Calculated properties

With r2SCAN meta-GGA, we obtain for the (120) surface of NdP5 [P21/m] a γ_surf of 0.81 J/m^2. With r²SCAN+rVV10, we obtain for a (01-13) slab of Li-Y-Bi compound Li3YBi2 [P-3m1] a γ_surf of 0.68 J/m^2. Calculations on the (001) surface of Ba4Ti3O10 [I4/mmm] with r²SCAN+rVV10 yield a γ_surf of 0.56 J/m^2. Calculations on the (110) surface of ZnSnSbP [Cc] with r²SCAN+rVV10 (remark: may be polar) yield a γ_surf of 0.76 J/m^2. Calculations on a (201) slab of Ac-Ag-Bi compound AcAgBi2 [P4/nmm] with r²SCAN+rVV10 yield a γ_surf of 0.90 J/m^2. Calculations on a (100) slab of α-GeS with r²SCAN+rVV10 yield a γ_surf of 0.25 J/m^2. Calculations on a (11-22) slab of Ta-Au-Al compound Ta2AuAl3 [P6_3/mmc] with r2SCAN meta-GGA yield a γ_surf of 2.16 J/m^2. Calculations on the (210) surface of PbUO2(SeO3)2 [Pmc21] with r2SCAN meta-GGA (remark: perhaps lowered by a distortion) yield a γ_surf of 0.35 J/m^2. With r2SCAN meta-GGA, we obtain for a (114) slab of NbP (niobium phosphide) [I4_1md] a γ_surf of 2.46 J/m^2. With r2SCAN meta-GGA, we obtain for the (123) surface of Ti6MnRu5 [Immm] (no spin) a γ_surf of 2.90 J/m^2. Calculations on a (10-11) slab of Mg-Ga compound Mg2Ga [P-62c] with r2SCAN meta-GGA yield a γ_surf of 0.80 J/m^2. Calculations on a (102) slab of YS2 (yttrium sulfide) [P2_1/c] with r2SCAN meta-GGA yield a γ_surf of 0.65 J/m^2. With r2SCAN meta-GGA, we obtain for a (010) slab of FeGe (iron germanide) [C2/m] a γ_surf of 1.29 J/m^2. With r2SCAN meta-GGA, we obtain for a (10-12) slab of Mn-Cu-Ga compound MnCuGa [P6_3/mmc] a γ_surf of 1.32 J/m^2. Calculations on a (12-30) slab of Nd2Mn3Cu9As7 (neodymium manganese copper arsenide) [P-6] with r2SCAN meta-GGA yield a γ_surf of 1.00 J/m^2. Calculations on a (01-14) slab of Mg3Te2S [P3m1] with r²SCAN+rVV10 yield a γ_surf of 0.47 J/m^2.